{"formula": "slab of Si(111) whose top-layer atoms are each capped with one H", "case": "etch step (*Si)3Si• + Cl2(g) → (*Si)3SiCl + Cl(g) (the dangling bond taking Cl from Cl2), 1.15 nm² slab model", "xc": "r2SCAN+rVV10", "remark": "not checked against measurements; without the halogen atom's spin-orbit coupling", "energy of adsorption before reaction (negative = favourable) [eV]": -0.26}
{"formula": "an O vacancy with added F near the interface of SiO2 on the polar faces of 4H-SiC", "case": "0.9 Å into the amorphous SiO2 from interface 1, the Si face, (0001), of 4H-SiC against SiO2", "xc": "r2SCAN", "remark": "one site in one model; the passivant doesn't stay bonded at the defect; the same calculation in HSE06 missed its lab check", "position of the +1/-1 charge transition level relative to the valence-band maximum of 4H-SiC [eV]": 2.32, "position of the 0/-1 charge transition level relative to the valence-band maximum of 4H-SiC [eV]": 2.31}